Calculated properties

compound & symmetry & theory & remark & total magnetic moment per atom [μB per atom] \\
\hline
Zr$_5$Ba$_{11}$Sb$_6$O$_{33}$ & No. 160 & r2SCAN & - & 0.00 \\
CuCsPTe$_2$Se & No. 14 & r2SCAN & - & 0.00 \\
NiMoO4 & Cmcm & r2SCAN+U & - & 0.00 \\
BiDy$_3$K$_4$Se$_8$ & No. 166 & r2SCAN & 4f moments left out & 0.00 \\
Y2Ge2O7 & C2/m & r2SCAN+rVV10 & - & 0.00 \\
Be$_2$IrRe & No. 225 & r2SCAN & - & 0.48 \\
Mg$_2$Si$_5$As$_8$ & No. 111 & r2SCAN & - & 0.00 \\
ScHf5C6 & P4/mmm & r2SCAN & - & 0.00 \\